Task: estimate the GGA-PBEsol result for MgAl2Nb6C3 (#8) (remark: doubtful: it relaxed to a cell whose proportions differ from the given one's by over 8%).
Answer: calculated electronic band gap 0.00 eV

Task: estimate the HSE result for Ca8Y (#139).
Answer: calculated electronic band gap 0.00 eV

Task: estimate the mBEEF result for Mg2Ge2Sb3As (C2).
Answer: conduction-band effective mass 0.08 mₑ

Q: What does r²SCAN+SOC give for the (1 0 0) facet of LaZr2Ga2 (#139) (8.5 Å thick film)?
A: The D(E) averaged from about 0.2 eV below to about 0.2 eV above EF is 1.339 states/eV per atom.

Task: estimate the WC result for the (1 1 0) facet of CsZnI3 (#12) (8.2 Å thick film).
Answer: conduction band minimum below the vacuum level 2.60 eV

Task: estimate the r²SCAN result for the (11-20) facet of Ti4AuInC2 (#187) (4.6 Å thick film).
Answer: mean nearest-neighbor separation 2.249 Å, slab thickness between the outermost nuclei 3.525 Å and minimum nearest-neighbour distance 1.982 Å

Task: estimate the GGA-PBEsol result for Co substituting for Ni in L10 NiCu (P4/mmm) (1 in 16).
Answer: substitution energy 0.41 eV

Task: estimate the r²SCAN result for LiBaBiI3Cl3 (#1) (remark: doubtful: the cell and its end members may not have kept one structure).
Answer: mixing enthalpy with respect to P312 LiBaBiCl6 and P312 LiBaBiI6 -7.096 meV atom⁻¹

Task: estimate the HSE result for a neutral vacant W site in WRh5 (#189) (W-rich limit, 36-atom supercell) (remark: doubtful: it includes the strain energy of another functional's geometry).
Answer: defect formation enthalpy ΔHf 3.96 eV

Task: estimate the r²SCAN result for a W atom occupying a Cd lattice site in CdAs2 (#98) (1 in every 8 substituted).
Answer: lattice parameter a 8.068 Å, length of lattice vector c 4.581 Å, ⟨dNN⟩ (dopant site, 4-fold coordination) 2.526 Å and change in average atomic volume -2.263 %

Task: estimate the SevenNet-0 (machine-learned potential) result for a neutral vacant Te site in ZrNbSe2Te2 (#10) (24-atom supercell, referenced to the pure elements) (remark: doubtful: it includes the strain energy of another functional's geometry).
Answer: defect formation enthalpy ΔHf 1.89 eV

Task: estimate the HSE06+D3(BJ) result for N substituting for S (site 3 of 5) in NbW3S5Te3 (P3m1) (1 in 15) (remark: doubtful: the cell isn't fully relaxed).
Answer: substitution energy 2.33 eV

Task: estimate the r²SCAN+rVV10 result for a neutral K vacancy in KInTe2 (I4/mcm) (32-atom cell, from the pure elements).
Answer: defect formation enthalpy ΔHf 3.26 eV

Task: estimate the CHGNet 0.3.0 (machine-learned potential) result for InSn5Ge6Si4 (#1) (intermediate pair) (remark: doubtful: it relaxed to a cell whose proportions differ from the given one's by over 8%).
Answer: defect–defect interaction energy (negative if attractive) 0.099 eV

Q: What does PBEsol+DMFT give for Co7Ag3 (#38)?
A: The max. long-lived d moment (PM state) is 1.305 μ_B, the maximum short-time (τ = 0) d-shell moment is 1.767 μ_B and the effective mass enhancement is 3.498.

Q: What does PET-OMat-S (machine-learned potential) give for a neutral vacant Sr site in SrHf2N3 (#71) (30-atom supercell, referenced to the pure elements)?
A: The defect formation enthalpy ΔHf is 0.85 eV.

Q: What does GGA-PBEsol give for a neutral vacant Te site (site 2 of 3) in Pb3SeTe2 (#2) (24-atom supercell, referenced to the pure elements) (remark: doubtful)?
A: The defect formation enthalpy ΔHf is 2.14 eV.

Q: What does HSE give for the (1 0 1) facet of LaPd4In2 (#139) (4.4 Å thick film)?
A: The D(E) averaged from about 0.2 eV below to about 0.2 eV above EF is 0.526 states/eV per atom.

Task: estimate the r²SCAN result for the (0 1 0) facet of Zn3SSe2 (#9) (5.9 Å thick film).
Answer: conduction band minimum below the vacuum level 3.44 eV

Q: What does r²SCAN give for CrMoRu6Al4 (#38)?
A: The average distance from Mo to its 8 nearest neighbors is 2.603 Å.

Task: estimate the EAM (force field) result for MoNi3 (#194).
Answer: min. optical phonon freq. at Γ (imag. as negative) -91.01 cm^-1

Task: estimate the HSE result for a neutral vacant As site in Ti6ZnAs2 (#157) (54-atom host supercell).
Answer: D(E) averaged from about 0.4 eV below to about 0.4 eV above EF 0.559 states/eV per atom

Task: estimate the GGA-PBEsol result for the (1 0 0) facet of Sr5Ga2 (#15) (9.0 Å thick film).
Answer: surface formation energy 0.48 J m⁻²

Task: estimate the GGA-PBEsol result for a neutral Zn vacancy in Zr2AuZn (I4/mmm) (32-atom cell).
Answer: D(E) averaged from about 0.4 eV below to about 0.4 eV above EF 0.926 states/eV per atom